Simulation summary

| Crystal | Case | Method | Remark | one third of the trace of the static dielectric tensor at fixed strain | εr,⊥ (static, clamped), long axis and twofold axis in the film's plane | Average high-frequency dielectric constant ε∞ | Lowest principal static dielectric constant at constant strain | Intermediate principal static dielectric constant at constant strain | Maximum principal value of the clamped static dielectric tensor (constant strain) |
|---|---|---|---|---|---|---|---|---|---|
| Si-doped m-ZrO2 (P21/c), 6.25 cat% Si | epitaxially strained to the (001) plane of the polar phase at +1% biaxial strain, in its own lowest-energy orientation, single Zr30Si2O64 SQS | r2SCAN meta-GGA | not checked against measurements | 19.0 | 21.5 | 4.73 | 16.3 | 19.1 | 21.6 |